Calculated properties

Task: estimate the PBEsol result for BiSrAs (Cmcm).
Answer: calculated bandgap 0.0 eV

Task: estimate the HSE06 result for ZnCo2ScGe2 (P-3m1).
Answer: calculated bandgap 0.0 eV

Q: What does HISS give for NiAgTe (P4/nmm) (on the lattice of NiCuTe)?
A: The calculated bandgap is 0.0 eV.

Task: estimate the r2SCAN result for Mg2Cd3SeTe4 (I-4m2).
Answer: calculated bandgap 1.6 eV